DFT results

Calculations on a neutral Y vacancy (6-fold site) in Y3Al2 in P4/mbm (30-atom cell) with r2SCAN meta-GGA yield a density of states within about 0.4 eV of the Fermi level of 1.085 states/eV per atom.

Calculations on a neutral Xe interstitial in Sr2PtZn7 in P-4m2 (30-atom cell) with DFT (PBEsol) yield a density of states within about 0.4 eV of the Fermi level of 0.452 states/eV per atom.

Calculations on Au(Mg) in Sr-Mg-In compound SrMg2In9 in P4/mmm (1 of 8 replaced) with HSE06 hybrid DFT yield a density of states within about 0.4 eV of the Fermi level of 0.375 states/eV per atom.

With r2SCAN meta-GGA, we obtain for Pb substituting for Al in CaAuAl2 in Cmcm (1 in 16) a density of states within about 0.4 eV of the Fermi level of 0.279 states/eV per atom.

Calculations on As(Si) (3-fold site) in Hf3Cu4Si4 (hafnium copper silicide) in C2/m (1 of 12 replaced) with SG4 yield a density of states within about 0.4 eV of the Fermi level of 0.401 states/eV per atom.

Calculations on neutral V(C) in Hf4NbC4 (hafnium niobium carbide) in I4/m (36 atoms/cell) with r²SCAN+D3(BJ)-ATM yield a density of states within about 0.4 eV of the Fermi level of 0.386 states/eV per atom.

Calculations on Hf substituting for Zr in Zr3Ag3S8 in R-3m (1 in 6) with HSE06 hybrid DFT (remark: doubtful: the cells may differ in a second way, such as a distortion that only some of them made, so their differences needn't come from the stated change) yield a density of states within about 0.4 eV of the Fermi level of 0.202 states/eV per atom.

Calculations on Cu(Ni) in Nb-Ir-Ni-Zn compound NbIrNiZn in I-4m2 (1 of 8 replaced) with r2SCAN meta-GGA (remark: doubtful: the average over energy may be far from the value at the Fermi level itself, and can even change the other way) yield a density of states within about 0.4 eV of the Fermi level of 0.531 states/eV per atom.

With r2SCAN meta-GGA, we obtain for La2Co2Si in R-3m a density of states within about 0.4 eV of the Fermi level of 0.967 states/eV per atom.

Calculations on neutral Y(i) in Mg3Y3PdAuCu in P3 (27 atoms/cell) with r²SCAN+SOC (remark: doubtful: a label or description may not fit the structure that was computed) yield a density of states within about 0.4 eV of the Fermi level of 0.641 states/eV per atom.

Calculations on Pd(Ir) in Hf-Ir-Al compound Hf2IrAl3 in P6_3/mmc (1 of 6 replaced) with r2SCAN meta-GGA yield a density of states within about 0.4 eV of the Fermi level of 0.741 states/eV per atom.

With r²SCAN+rVV10, we obtain for Co2PtTe4 (cobalt platinum telluride) in Fd-3m a density of states within about 0.4 eV of the Fermi level of 0.399 states/eV per atom.

Calculations on neutral V(Hf) in Hf-Ti-Ir-Zn compound HfTiIr4Zn2 in P4/mmm (32 atoms/cell) with HSE06 hybrid DFT yield a density of states within about 0.4 eV of the Fermi level of 0.244 states/eV per atom.

Calculations on 4H-NbSe2 in P-6m2 with HSE06+D3(BJ) yield a density of states within about 0.4 eV of the Fermi level of 0.609 states/eV per atom.

Calculations on Ta(Cu) in theta-Al2Cu (6.25% Ta-doped) with HSE06 hybrid DFT yield a density of states within about 0.4 eV of the Fermi level of 0.298 states/eV per atom.

Calculations on neutral Al(Ti) (6-fold site) in Hf2Ti3Al2C3 (hafnium titanium aluminum carbide) in R-3m (40 atoms/cell) with vdW-DF2 yield a density of states within about 0.4 eV of the Fermi level of 0.334 states/eV per atom.

Calculations on Si(Ga) (site 2 of 6) in Ga6PSb5 in Pm (1 of 12 replaced) with GAM yield a density of states within about 0.4 eV of the Fermi level of 0.116 states/eV per atom.

Calculations on neutral Ir(Al) (next to 6 Al, 4 Cu and 3 Ir) in Ir-Ag-Cu-Al compound IrAgCu2Al4 in P3m1 (32 atoms/cell) with r2SCAN meta-GGA yield a density of states within about 0.4 eV of the Fermi level of 0.278 states/eV per atom.

With r²SCAN+SOC, we obtain for the W-Al compound WAl12 in Im-3 (remark: doubtful) a density of states within about 0.4 eV of the Fermi level of 0.303 states/eV per atom.

Calculations on As(Si) (next to 4 C) in Si2C in I-4m2 (1 of 20 replaced) with DFT (PBEsol) yield a density of states within about 0.4 eV of the Fermi level of 0.223 states/eV per atom.

Calculations on neutral Ga(i) in Sr-Au-Ga-Al compound Sr2Au4Ga3Al in P-4m2 (30 atoms/cell) with r²SCAN+D4 yield a density of states within about 0.4 eV of the Fermi level of 0.379 states/eV per atom.

With MS0, we obtain for anti-ThCr2Si2-type La2BiO2 a density of states within about 0.4 eV of the Fermi level of 0.153 states/eV per atom.

Calculations on Cr substituting for V in Ti2VO6 in C222 (1 in 4) with DFT (PBEsol) yield a density of states within about 0.4 eV of the Fermi level of 0.317 states/eV per atom, a spin polarisation near the Fermi level of 62.48 %, a net spin moment of the cell of 4.998 μB and a largest spin moment on one atom of 1.505 μB.

With DFT (PBEsol), we obtain for the Ru-Rh-Co-Al compound Ru3Rh2CoAl6 in C2/m (remark: doubtful: the average over energy may be far from the value at the Fermi level itself, and can even change the other way) a density of states within about 0.4 eV of the Fermi level of 0.485 states/eV per atom.